DFT results

| Compound | Space group | System | Method | Remark | Surface energy [J/m2] |
|---|---|---|---|---|---|
| SrMnNiGe$_{2}$ (100) | I$\bar{4}$m2 | 6.2 Å thick layer | PET-OMat-S (machine-learned potential) | - | 1.05 |
| Co$_{4}$Ni$_{3}$ (110) | Immm | 4.0 Å thick layer | DFT-PBEsol | - | 2.38 |
| ordered CdS$_{0.5}$Te$_{0.5}$ (010) | Pmc2$_{1}$ | 15.0 Å thick layer | DFT (LDA) | doubtful: it includes the strain energy of another functional's geometry | 0.41 |
| CsKPdH$_{2}$ (110) | I4mm | 9.0 Å thick layer | DFT-HSE06 | - | 0.14 |
| LaNiAgSi$_{2}$ (100) | P4/nmm | 6.3 Å thick layer | WC | doubtful: it includes the strain energy of another functional's geometry | 1.65 |
| HfTiMoNi (110) | F$\bar{4}$3m | 4.4 Å thick layer | mBEEF | doubtful: it includes the strain energy of another functional's geometry | 2.02 |
| Cs$_{2}$Te$_{3}$ (110) | Cmc2$_{1}$ | 6.9 Å thick layer | DFT-PBEsol | - | 0.17 |
| BaPt$_{2}$Sb$_{2}$ (110) | C2/m | 19.1 Å thick layer | DFT-PBEsol | - | 0.69 |
| Rb$_{2}$OsO$_{4}$ (101) | I$\bar{4}$2m | 15.2 Å thick layer | DFT-r2SCAN | - | 0.14 |
| La$_{2}$GaAl$_{2}$Ge (11$\bar{2}$0) | P$\bar{6}$m2 | 8.6 Å thick layer | DFT-PBEsol | - | 1.31 |
| PtNi$_{4}$Cu$_{4}$ (100) | I4/mmm | 7.6 Å thick layer | EAM (force field) | - | 2.04 |
| SnTe$_{3}$ (100) | P4/nmm | 11.0 Å thick layer | rev-vdW-DF2 | doubtful: it includes the strain energy of another functional's geometry | 0.42 |
| Co4NiAl3 | R3m | (11-20) surface, 6.5 Å film | PET-OMat-S (machine-learned potential) | - | 1.69 |
| CaPd$_{4}$P$_{2}$ (001) | P4$_{2}$/mnm | 3.7 Å thick layer | DFT-HSE06 | doubtful: it includes the strain energy of another functional's geometry | 1.11 |
| BaSrAu4 | Immm | (100) surface, 9.5 Å film | DFT-r2SCAN | - | 0.75 |
| ordered CuIn$_{0.5}$Al$_{0.5}$Te$_{2}$ (100) | I$\bar{4}$2m | 9.1 Å thick layer | DFT-r2SCAN | - | 0.57 |
| ZrTaC$_{2}$ (100) | P4/nmm | 4.8 Å thick layer | DFT-HSE06 | doubtful: it includes the strain energy of another functional's geometry | 3.67 |
| Cs$_{2}$CaCl$_{2}$I$_{2}$ (100) | I4/mmm | 5.4 Å thick layer | HSE03 | doubtful: it includes the strain energy of another functional's geometry | 0.16 |
| CdHg4S2Se3 | Imm2 | (100) surface, 8.5 Å film | r²SCAN+D3(BJ)+SOC | doubtful: it includes the strain energy of another functional's geometry | 0.34 |
| TaVO$_{5}$ (100) | P4/n | 3.4 Å thick layer | DFT-PBEsol | doubtful: the cell's symmetry or starting geometry may have kept it from a lower structure | 1.60 |
| Co$_{3}$Ga (100) | I4/mmm | 3.6 Å thick layer | DFT-r2SCAN | - | 1.97 |
| GaAl$_{2}$As$_{3}$ (110) | Cmc2$_{1}$ | 12.0 Å thick layer | DFT (LDA) | doubtful: it includes the strain energy of another functional's geometry | 0.76 |
| Rb$_{2}$CaSn$_{2}$Se$_{4}$ (010) | C2/m | 4.2 Å thick layer | BEEF-vdW | doubtful: it includes the strain energy of another functional's geometry | 0.25 |
| BaCaCdPAs | Cmc21 | (100) surface, 8.7 Å film | DFT-HSE06 | doubtful: it includes the strain energy of another functional's geometry | 0.84 |